formula & space group & functional & result \\
\hline
KNaNdTaO$_5$ & No. 129 & r2SCAN & mean Bader effective charge Q$_B$ of K 0.85 e; mean Bader effective charge Q$_B$ of Na 0.87 e; mean Bader effective charge Q$_B$ of Nd 2.25 e; mean Bader effective charge Q$_B$ of Ta 2.83 e; mean Bader effective charge Q$_B$ of O -1.36 e \\
Ba$_2$LaRhO$_6$ & No. 12 & r2SCAN & mean Bader effective charge Q$_B$ of Ba 1.58 e; mean Bader effective charge Q$_B$ of La 2.05 e; mean Bader effective charge Q$_B$ of Rh 1.85 e; mean Bader effective charge Q$_B$ of O -1.18 e \\
ZrSn$_2$Br$_8$ & No. 12 & r2SCAN+rVV10 & mean Bader effective charge Q$_B$ of Zr 2.25 e; mean Bader effective charge Q$_B$ of Sn 1.23 e; mean Bader effective charge Q$_B$ of Br -0.59 e \\
ZrNb$_3$In$_2$C$_2$ & No. 156 & r2SCAN & mean Bader effective charge Q$_B$ of Zr 1.51 e; mean Bader effective charge Q$_B$ of Nb 1.23 e; mean Bader effective charge Q$_B$ of In -0.63 e; mean Bader effective charge Q$_B$ of C -1.96 e \\
Mg4Pd & I41/a & r2SCAN & mean Bader effective charge Q$_B$ of Pd -3.79 e \\
C15H18N2 & P-1 & r2SCAN+rVV10 & mean Bader effective charge Q$_B$ of C 0.11 e; mean Bader effective charge Q$_B$ of H 0.06 e; mean Bader effective charge Q$_B$ of N -1.34 e \\
AuPS$_4$ & No. 2 & r2SCAN+rVV10 & mean Bader effective charge Q$_B$ of Au 0.46 e; mean Bader effective charge Q$_B$ of P 1.58 e; mean Bader effective charge Q$_B$ of S -0.51 e \\
Sc$_5$Sn$_3$ & No. 193 & r2SCAN & mean Bader effective charge Q$_B$ of Sc 1.31 e; mean Bader effective charge Q$_B$ of Sn -2.18 e \\
Na$_2$BaNpCl$_8$ & No. 10 & r2SCAN+U & mean Bader effective charge Q$_B$ of Na 0.90 e; mean Bader effective charge Q$_B$ of Ba 1.63 e; mean Bader effective charge Q$_B$ of Np 2.38 e; mean Bader effective charge Q$_B$ of Cl -0.73 e \\
Sc$_6$CuZn$_5$ & No. 65 & r2SCAN & mean Bader effective charge Q$_B$ of Sc 1.46 e; mean Bader effective charge Q$_B$ of Cu -1.60 e; mean Bader effective charge Q$_B$ of Zn -1.43 e \\
La2GaGe3 & Pmm2 & r2SCAN & mean Bader effective charge Q$_B$ of La 1.45 e; mean Bader effective charge Q$_B$ of Ga -0.42 e; mean Bader effective charge Q$_B$ of Ge -0.82 e \\
K$_4$Pu$_3$SbS$_8$ & No. 166 & r2SCAN+rVV10 & mean Bader effective charge Q$_B$ of K 0.80 e; mean Bader effective charge Q$_B$ of Pu 1.81 e; mean Bader effective charge Q$_B$ of Sb 1.30 e; mean Bader effective charge Q$_B$ of S -1.24 e \\
C$_{14}$H$_{15}$BrO$_4$S & No. 2 & r2SCAN+rVV10 & mean Bader effective charge Q$_B$ of C 0.18 e; mean Bader effective charge Q$_B$ of H 0.07 e; mean Bader effective charge Q$_B$ of O -1.22 e; mean Bader effective charge Q$_B$ of S 1.38 e; mean Bader effective charge Q$_B$ of Br -0.10 e \\
Ca2SnSe4 & Pnma & r2SCAN+rVV10 & mean Bader effective charge Q$_B$ of Ca 1.52 e; mean Bader effective charge Q$_B$ of Sn 1.31 e; mean Bader effective charge Q$_B$ of Se -1.09 e \\
Ti$_4$Bi$_2$N & No. 139 & r2SCAN & mean Bader effective charge Q$_B$ of Ti 1.18 e; mean Bader effective charge Q$_B$ of Bi -1.37 e; mean Bader effective charge Q$_B$ of N -1.98 e \\
Rh$_5$Pt$_7$ & No. 12 & r2SCAN & mean Bader effective charge Q$_B$ of Rh 0.22 e; mean Bader effective charge Q$_B$ of Pt -0.16 e \\
C$_{11}$H$_9$F$_3$RuS & No. 2 & r2SCAN+rVV10 & mean Bader effective charge Q$_B$ of Ru 0.66 e; mean Bader effective charge Q$_B$ of C 0.03 e; mean Bader effective charge Q$_B$ of H 0.09 e; mean Bader effective charge Q$_B$ of S 0.21 e; mean Bader effective charge Q$_B$ of F -0.68 e \\
Cs2Rh2NpS6 & C2/m & r2SCAN+rVV10 & mean Bader effective charge Q$_B$ of Cs 0.80 e; mean Bader effective charge Q$_B$ of Rh 0.60 e; mean Bader effective charge Q$_B$ of Np 1.97 e; mean Bader effective charge Q$_B$ of S -0.79 e \\
RbGaZrCl$_6$ & No. 163 & r2SCAN+rVV10 & mean Bader effective charge Q$_B$ of Rb 0.89 e; mean Bader effective charge Q$_B$ of Ga 0.79 e; mean Bader effective charge Q$_B$ of Zr 2.45 e; mean Bader effective charge Q$_B$ of Cl -0.69 e \\
YNiIr$_2$Al$_4$ & No. 166 & r2SCAN & mean Bader effective charge Q$_B$ of Y 1.61 e; mean Bader effective charge Q$_B$ of Ni -0.94 e; mean Bader effective charge Q$_B$ of Ir -3.70 e; mean Bader effective charge Q$_B$ of Al 1.68 e \\
V$_5$W$_2$Fe & No. 139 & r2SCAN & mean Bader effective charge Q$_B$ of V 0.56 e; mean Bader effective charge Q$_B$ of W -0.90 e; mean Bader effective charge Q$_B$ of Fe -0.99 e \\
LaInSnBi & Pmmm & r2SCAN+rVV10 & mean Bader effective charge Q$_B$ of La 1.35 e; mean Bader effective charge Q$_B$ of In -0.18 e; mean Bader effective charge Q$_B$ of Sn -0.52 e; mean Bader effective charge Q$_B$ of Bi -0.66 e \\
Mg$_3$Ir$_4$Si & No. 139 & r2SCAN & mean Bader effective charge Q$_B$ of Mg 1.62 e; mean Bader effective charge Q$_B$ of Ir -1.48 e; mean Bader effective charge Q$_B$ of Si 1.04 e \\
ScAlCO & No. 166 & r2SCAN & mean Bader effective charge Q$_B$ of Sc 1.95 e; mean Bader effective charge Q$_B$ of Al 2.40 e; mean Bader effective charge Q$_B$ of C -2.81 e; mean Bader effective charge Q$_B$ of O -1.54 e \\